According to transition-state theory on HSE06-D3(BJ)//r²SCAN+rVV10, the reaction [C5HF6O2]* + HfCl4 → Cl* + [C5HF6O2]HfCl3 at a full inhibitor layer of hexafluoroacetylacetone (enol) (bound by Hhfac + NH2* → C5HO2F6* + NH3; 1.7 per nm²) on amorphous Si3N4 with 4.3 NH2 and 4.3 NH per nm² (1.16 nm² cell, gas at 10 Pa) (remark: not checked against measurements; its edge-sharing tetrahedra may be unusually reactive; one patch of a glass that a learned potential made; the slab has a lower form; with estimated vibrations) has a log10(r_net / s⁻¹) per site at 150 °C, competing reactions neglected of -14.2, a log10(r_net / s⁻¹) per site at 250 °C, competing reactions neglected of -11.7 and a log10(r_net / s⁻¹) per site at 350 °C, competing reactions neglected of -9.9.
At the r²SCAN+rVV10 level, the reaction AsH3(g) → AsH2* + H* (dissociative adsorption) at two neighbouring rebonded atoms at a step's foot (bare Si and bare Si) on clean silicon (001) 2×1 surface with SB steps of the rebonded type (4.73 nm² supercell) (remark: a structure isn't fully relaxed; the steps were kept buckled, though a level form with spins is lower in some methods) shows an As-Si bond length of the newly formed bond in the product of 2.38 Å and a H-Si bond length of the newly formed bond in the product of 1.49 Å.
According to r²SCAN+rVV10, the reaction Si-H + HCl → Si-Cl + H2 of one molecule with one Si-H bond in non-crystalline SiCN hydrogenated to 39 at.% H (cell formula Si36N22C28H54) (scissile bond 1.49 Å, one site picked for a low-lying TS, Si reaction center bound to 1 H, 1 N and 2 C, departing H bound to 1 Si) (remark: this method missed its lab check on reaction energies; the glass is a bond-switching model) has a Gibbs energy of reaction ΔrG (25 °C, by-product as a free gas, all partial pressures 1 bar) of -1.13 eV, a Gibbs energy of reaction ΔrG (400 °C, by-product as a free gas, all partial pressures 1 bar) of -1.05 eV and a Gibbs energy of reaction ΔrG (900 °C, by-product as a free gas, all partial pressures 1 bar) of -0.97 eV.
According to r2SCAN meta-GGA, migration of the B_{Si}–V_{Si} pair in C54 titanium disilicide (path: the lowest for long-range travel along one line) (remark: not checked against measurements) has a migration barrier of 0.93 eV.
According to harmonic transition-state theory on r²SCAN+rVV10//rev-vdW-DF2, CH3C(CH)CH3* → CH3C(C)CH3* + H* on the Al-terminated Al3Ti(110) surface (remark: the same calculation in rev-vdW-DF2 missed its lab check on barriers) has a decadic logarithm of the forward rate coefficient in s⁻¹ at 200 °C of 8.5, a decadic logarithm of the forward rate coefficient in s⁻¹ at 300 °C of 9.3, a decadic logarithm of the forward rate coefficient in s⁻¹ at 400 °C of 9.9 and a log10 kb (s⁻¹ per site, unit coverages) at 300 °C of 10.9.
At the DD-PBE0 level, self-trapped holes (a peroxide at charge +2) in amorphous InGaZnO4 of low density (4.75 g/cm³) (on atoms within a few Å of an O site at the top of the valence band, originally bonded to Zn at 1.92 Å, Zn at 1.94 Å, In at 2.12 Å) (remark: a learned potential made the glass; not checked against measurements, and a related check on crystals missed; one site in one model; includes a lasting rearrangement of the glass) shows a transition level ε(0/+2) measured down from the CBM of 2.37 eV and a transition level ε(0/+2) measured from the VBM of 1.72 eV.
At the HSE06-D3//r²SCAN+rVV10 level, SF4(ads) on bare α-phase Al2O3(0001) (molecular adsorbate, areal density 0.73 nm⁻²) (remark: not checked against measurements; partly dissociated, with a bond stretched by over 18%; at best metastable, as a reacted form is lower in r2SCAN+rVV10) shows an adsorption energy (negative if bound) of -1.66 eV.
According to HSE06-D3//r²SCAN+rVV10, Mo(CO)6 on the silanol-free α-quartz SiO2(0001) surface terminated by Si–O–Si bridges (molecular adsorbate, areal density 0.70 nm⁻²) (remark: not checked against measurements) has an adsorption energy (negative if bound) of -0.49 eV.
According to harmonic transition-state theory on optB88-vdW//rev-vdW-DF2, the reaction Ni(acac)2* → Ni(CH3C(O)CHC(CH2)O)(acac)* + H* on Si-terminated NiSi2(111) (acac: acetylacetonate) (remark: the same calculation in rev-vdW-DF2 missed its lab check on barriers; a lower path, on which other bonds change too, may exist; the barrier may be too low, as DFT didn't follow the whole path) has a decadic logarithm of the forward rate coefficient in s⁻¹ at 200 °C of -0.2, a decadic logarithm of the forward rate coefficient in s⁻¹ at 300 °C of 1.7, a decadic logarithm of the forward rate coefficient in s⁻¹ at 400 °C of 3.0, a log10 kb (s⁻¹ per site, unit coverages) at 300 °C of -7.0 and a base-10 logarithm of the reactive sticking coefficient at 300 °C of -0.2.
At the PBEsol + spin-orbit coupling + Landauer transport level, Si solutes at the symmetric Σ11 (113)[1-10] tilt boundary in fcc Ir (solute in place of Ir, solute density per area 1.17 nm⁻²) (remark: the same calculation in r2SCAN missed its lab check on pure metals' clean boundaries; may not be converged) shows an excess specific resistance relative to the clean boundary of 0.072 fΩ m², a RA of 0.400 fΩ m², a R̄ of 43.7 % and a Landauer conductance per unit area of 1.092 ×10¹⁵ S/m².
According to a mean-field microkinetic model on r²SCAN+rVV10//rev-vdW-DF2 (worse than guessing on published processes), thermal ALD of Al3Sc on Al/Sc-terminated Al3Sc(111) from ScCp2Cl, then Al(CH3)2Cl, then H2 (doses: 10 Pa for 2 s then 100 Pa for 10 s then 100 Pa for 10 s, with 5 s purges) (remark: this model missed its lab check; the model has no sink for the precursor's carbon, so any that stays limits growth; saturation is unsure, as dense layers rebuild the surface; the cycles deposit an excess of the co-reactant's metal, with solid C favoured; the co-reactant alone keeps depositing its own metal) has a net Al growth per cycle at 300 °C of 1.8 atoms/nm², a net Sc growth per cycle at 300 °C of 0.00 atoms/nm², a net Al growth per cycle at 400 °C of 160 atoms/nm² and a net Sc growth per cycle at 400 °C of 0.013 atoms/nm².
At the r2SCAN meta-GGA level, Mo substituting for Si at the coincidence interface of tetragonal MoSi2(110) with TiN(001) (antisite coverage of 1 per 1.06 nm², lattice matching 6:12 (surface cells), θ = 1.7°, ε(TiN) = 2.7%, -3.8%) (remark: this method missed its lab check; an idealized interface, with no sites tried inside the TiN) shows a Rice–Wang change in the work of separation per antisite atom on the TiN fracture surface (negative if embrittling) of 5.74 eV and a ΔW_sep per area (antisite on the TiN fracture surface) of 0.87 J/m².